Calculated properties

| Crystal | Space group | Method | Result |
|---|---|---|---|
| tetragonal VCrCo2 | P4/mmm | r2SCAN + SOC | Cr orbital magnetic moment (spin quantization axis along c) -0.005 Bohr magnetons; μ_orb of Cr (spins ∥ a) -0.004 Bohr magnetons |
| hexagonal La5FePb3 | P63/mcm | r2SCAN + SOC | Fe orbital magnetic moment (spin quantization axis along c) 0.063 Bohr magnetons; Pb orbital magnetic moment (spin quantization axis along c) 0.008 Bohr magnetons; μ_orb of Fe (spins ∥ a) 0.059 Bohr magnetons; μ_orb of Pb (spins ∥ a) 0.004 Bohr magnetons |
| monoclinic Zr8FeGa2 | C2/m | r2SCAN + SOC | iron orbital moment m_orb for the [1 0 0.04] spin direction 0.015 Bohr magnetons; iron orbital moment m_orb for the [0.04 0 1] spin direction 0.010 Bohr magnetons |
| trigonal Cs2GdYO4 | P-3m1 | r2SCAN + SOC | μ_orb of Gd (spins ∥ a) 0.016 Bohr magnetons; gadolinium orbital moment m_orb for the [0.09 0.18 1] spin direction 0.018 Bohr magnetons |
| Ca2Co2As2N | C2/m | r2SCAN + SOC | cobalt orbital moment m_orb for the [0.23 1 −0.05] spin direction 0.076 Bohr magnetons; arsenic orbital moment m_orb for the [0.23 1 −0.05] spin direction 0.001 Bohr magnetons; cobalt orbital moment m_orb for the [0.18 0.44 1] spin direction 0.076 Bohr magnetons; arsenic orbital moment m_orb for the [0.18 0.44 1] spin direction -0.003 Bohr magnetons |
| orthorhombic LaCo3B | Imma | r2SCAN + SOC | μ_orb of La (spins ∥ a) -0.018 Bohr magnetons; μ_orb of B (spins ∥ a) -0.003 Bohr magnetons; La orbital magnetic moment (spin quantization axis along c) -0.014 Bohr magnetons; B orbital magnetic moment (spin quantization axis along c) -0.003 Bohr magnetons |
| tetragonal Cr3Rh4Ir | I4/mmm | r2SCAN + SOC | Rh orbital magnetic moment (spin quantization axis along c) 0.018 Bohr magnetons; Ir orbital magnetic moment (spin quantization axis along c) 0.138 Bohr magnetons; μ_orb of Ir (spins ∥ a) 0.119 Bohr magnetons |
| hexagonal Hf3Zr3CrBi2 | P-62m | r2SCAN + SOC | Zr orbital magnetic moment (spin quantization axis along c) -0.008 Bohr magnetons; μ_orb of Zr (spins ∥ a) -0.012 Bohr magnetons |
| trigonal AgPdV2S4 | P-3m1 | r2SCAN + SOC | vanadium orbital moment m_orb for the [0.50 1 0.11] spin direction -0.004 Bohr magnetons |
| BaSrFe4O8 | P-31m | r2SCAN + SOC | Fe orbital magnetic moment (spin quantization axis along c) 0.015 Bohr magnetons; m_orb(Fe) for M ∥ [1 −1 0] 0.017 Bohr magnetons |
| tetragonal Mg2VPd9 | P4/mmm | r2SCAN + SOC | V orbital magnetic moment (spin quantization axis along c) 0.019 Bohr magnetons; μ_orb of V (spins ∥ a) 0.018 Bohr magnetons |
| orthorhombic FeCo2Ni5 | Pbam | r2SCAN + SOC | μ_orb of Fe (spins ∥ a) 0.049 Bohr magnetons; Fe orbital magnetic moment (spin quantization axis along c) 0.045 Bohr magnetons |
| brucite-type Mn(OH)2 | - | r2SCAN + SOC | manganese orbital moment m_orb for the [0.50 1 0.11] spin direction 0.002 Bohr magnetons; manganese orbital moment m_orb for the [−0.14 −0.28 1] spin direction 0.002 Bohr magnetons |
| tetragonal VPd6Te | P4/mmm | r2SCAN + SOC | V orbital magnetic moment (spin quantization axis along c) 0.017 Bohr magnetons; μ_orb of V (spins ∥ a) 0.022 Bohr magnetons; μ_orb of Te (spins ∥ a) 0.007 Bohr magnetons |
| ScTiNb | P4/nmm | r2SCAN + SOC | Ti orbital magnetic moment (spin quantization axis along c) -0.026 Bohr magnetons; m_orb(Ti) for M ∥ [1 −1 0] -0.023 Bohr magnetons |
| rhombohedral K2MnSnBr6 | R-3 | r2SCAN + SOC | manganese orbital moment m_orb for the [1 −0.52 −0.35] spin direction 0.014 Bohr magnetons; manganese orbital moment m_orb for the [1 0.35 0.46] spin direction 0.014 Bohr magnetons |
| MnAu3 | Pmmn | r2SCAN + SOC | orbital moment μ_L of Mn for b-axis magnetisation -0.004 Bohr magnetons; μ_orb of Mn (spins ∥ a) -0.001 Bohr magnetons |
| orthorhombic MnGeO4 | Cmmm | r2SCAN + SOC | Mn orbital magnetic moment (spin quantization axis along c) -0.015 Bohr magnetons; orbital moment μ_L of Mn for b-axis magnetisation -0.016 Bohr magnetons |
| orthorhombic LuCoSn | Pnma | r2SCAN + SOC | Lu orbital magnetic moment (spin quantization axis along c) 0.007 Bohr magnetons |
| orthorhombic Ni3Pt | Pmmm | r2SCAN + SOC | Pt orbital magnetic moment (spin quantization axis along c) 0.106 Bohr magnetons; orbital moment μ_L of Pt for b-axis magnetisation 0.100 Bohr magnetons |
| orthorhombic MnPd5Au2 | Pbam | r2SCAN + SOC | Mn orbital magnetic moment (spin quantization axis along c) 0.018 Bohr magnetons; orbital moment μ_L of Mn for b-axis magnetisation 0.014 Bohr magnetons |
| rhombohedral Ca2MnWO6 | R3 | r2SCAN + SOC | manganese orbital moment m_orb for the [−0.36 1 0.02] spin direction 0.004 Bohr magnetons; manganese orbital moment m_orb for the [1 0.74 −0.16] spin direction 0.005 Bohr magnetons |
| Zn2GaCr3Se8 | R-3m | r2SCAN + SOC | Cr orbital magnetic moment (spin quantization axis along c) -0.002 Bohr magnetons; μ_orb of Cr (spins ∥ a) -0.002 Bohr magnetons |
| Y2FeAlC | P4/mmm | r2SCAN + SOC | μ_orb of Fe (spins ∥ a) 0.028 Bohr magnetons |